trigonal ZrTiCSb in #164 was studied in DFT (r2SCAN), where its bulk modulus B equals 141 GPa.

tetragonal La2Au4Al3Sn in #115 was studied in DFT (r2SCAN), where its n(Al 3p) per atom summed over filled states equals 2.3, its centroid of the occupied Al 3p PDOS (EF = 0) equals -3.03 eV, its n(Sn 5s) per atom summed over filled states equals 1.4, its centroid of the occupied Sn 5s PDOS (EF = 0) equals -7.97 eV, its n(Sn 5p) per atom summed over filled states equals 2.9 and its centroid of the occupied Sn 5p PDOS (EF = 0) equals -3.55 eV.

Within r2SCAN+rVV10, monoclinic Y6As5Te in #12 is found to have an interband contribution to ε2 at 0.5 eV of 0.59, an interband contribution to ε2 at 0.75 eV of 0.16, an interband contribution to ε2 at 1 eV of 0.07, an interband contribution to ε2 at 1.25 eV of 0.05, an interband contribution to ε2 at 1.5 eV of 1.7 and an interband contribution to ε2 at 2 eV of 7.2.

Within DFT (r2SCAN), tetragonal La2Au4GaAl3 in #115 is found to have an average atomic basin volume of lanthanum from Bader analysis of 22.3 Å^3, an average atomic basin volume of gold from Bader analysis of 30.0 Å^3, an average atomic basin volume of gallium from Bader analysis of 16.1 Å^3 and an average atomic basin volume of aluminum from Bader analysis of 9.1 Å^3.

Within DFT (r2SCAN), rhombohedral GdEr4Al15 in #166 is found to have a modulus of rigidity of 65.1 GPa, a modulus of elasticity of 154 GPa, a transverse contraction ratio of 0.19, a density ρ of 5.42 g/cm³, a bulk modulus −V(∂P/∂V) of 81.2 GPa and a universal anisotropy index A^U of 0.14.

Within DFT (r2SCAN), rhombohedral CsBiF6 in #148 is found to have a bandgap (r2SCAN, SOC not included) of 3.99 eV.

Within DFT (r2SCAN), orthorhombic VMn3Ir4 in #47 is found to have a Drude plasma energy ħΩ_p of 3.14 eV, a r.m.s. Fermi speed of 3.13 ×10⁵ m/s, an electrical resistivity times electron MFP of 17.3 ×10⁻¹⁶ Ω m², a smallest principal plasma frequency of 1.61 eV, a ħω_p (max) of 3.94 eV and a ρ0λ along the best axis of 11.6 ×10⁻¹⁶ Ω m².

Within DFT (r2SCAN), Ti10Ga3As3 in P-62m is found to have a D(EF) of 0.55 per eV per atom.

monoclinic Ag4GeTe3 in #9 was studied in r2SCAN+rVV10, where its volume per atom equals 25.7 Å^3/atom.

Within r2SCAN+U, triclinic CsCo(SeO4)2 in #2 is found to have a n(Cs 5p) per atom summed over filled states of 6.0, a normalized first moment of the occupied Cs 5p projected density of states about the VBM of -5.23 eV, a n(Co 3d) per atom summed over filled states of 6.7, a normalized first moment of the occupied Co 3d projected density of states about the VBM of -4.61 eV, a n(Se 4p) per atom summed over filled states of 1.4 and a normalized first moment of the occupied Se 4p projected density of states about the VBM of -5.23 eV.

orthorhombic Ba2MnZrTe5 in #36 was studied in r2SCAN+rVV10, where its average electron effective mass equals 0.51 m0.

Within DFT (r2SCAN), monoclinic Dy5(BO3)2F9 in #15 is found to have an elastic modulus c44 of 75.9 GPa, an elastic modulus c55 of 56.5 GPa, an elastic modulus c66 of 64.5 GPa, an elastic modulus c15 of 17.7 GPa, an elastic modulus c25 of -8.9 GPa and an elastic modulus c35 of -2.7 GPa.

Within r2SCAN+rVV10, monoclinic KNaVSe3 in #15 is found to have a MFA critical temperature Tc of 119 K, a TCW of 119 K and a magnon bandwidth of 123 meV.

Within DFT (r2SCAN), monoclinic CeAgO(AsO4) in #15 is found to have a formation energy from the elements of -1.99 eV/atom.

trigonal Ba2Pd4InSn in #164 was studied in DFT (r2SCAN), where its resistivity–mean free path product along the worst axis equals 186 ×10⁻¹⁶ Ω m².

Within hybrid DFT (HSE06), monoclinic Tl2CaCeS4 in #10 is found to have a calculated energy band gap of 1.14 eV.